DFT results

| Crystal | Space group | Case | Theory | Remark | Result |
|---|---|---|---|---|---|
| cubic AlRu | Pm-3m, No. 221 | isolated 1.04 nm thick (100) slab, 7 atomic layers thick, Al-terminated top and bottom, top side covered with 5.6 ordered N adatoms per nm², current in the [010] direction at 300 K, site-projected within atomic spheres | DFT (r2SCAN) | - | layer-resolved ballistic conductance fraction (layer 6 from the top, Ru plane) 25.2 %; layer-resolved ballistic conductance fraction (layer 7 from the top, Al plane) 1.9 % |
| gas-phase DEA reaction ZrF3(OH) + e⁻ → ZrF2(OH) + F⁻ | - | - | ωB97M-V//ωB97X-D3(BJ) | not checked against measurements | thermochemical reaction threshold ΔE(0 K) 3.38 eV |
| Ruddlesden-Popper Sr3Ti2O7 with 4 Pb for Sr in 2 formula units | - | lowest arrangement found, stress-free, space group C2/m | r2SCAN+rVV10 | not checked against measurements; functionals give different space groups | relative contribution of O orbitals to the VB edge 0.76; relative contribution of Pb orbitals to the VB edge 0.22; Ti character of the CBM 0.92; O character of the CBM 0.06 |
| nitrogen-on-oxygen substitutional defect in InGaZnO4 (amorphous) | - | O site originally coordinated by Ga (2.02 Å) and three In (2.11, 2.16 and 2.29 Å) | HSE06 (relaxed in HSE06) | a learned potential made the glass; not checked against measurements, and a related check on crystals missed; one site in one model; includes a lasting rearrangement of the glass | (+/0) charge transition level below the CBM 0.78 eV; (+/-) charge transition level above the VBM 1.75 eV; (+/0) charge transition level above the VBM 1.95 eV |
| 4H-SiC | - | magnesium interstitial | DFT (r2SCAN) | - | Bader charge on Mg for defect charge state q = +2 1.65 e |
| F-substituted m-ZrO2(-111), initially bare, with 6.8 O per nm² removed and 2 F added for each | - | surface area of 1.33 nm² per cell | HSE06//r2SCAN+rVV10 | - | E_HOMO of the slab (vs. vacuum level) -9.90 eV; LUMO level of the slab relative to vacuum -4.69 eV |
| amorphous In-Ga oxide (In:Ga = 1:5) | - | O atom (bonded to 3 Ga at 1.80 to 1.98 Å), defect-free, quenched sample 2 | HSE06 on r2SCAN geometries | such values missed their lab check; a learned potential made the glass | C_Q(¹⁷O) 4.80 MHz |
| reaction RhCp(CO)* → Rh(Cp)* + CO* on Si-terminated MnP-type RhSi(011) (axes b < a < c) | - | - | optB88-vdW//rev-vdW-DF2 | the same calculation in rev-vdW-DF2 missed its lab check | intrinsic activation energy of the surface step, from the adsorbed reactant 0.03 eV |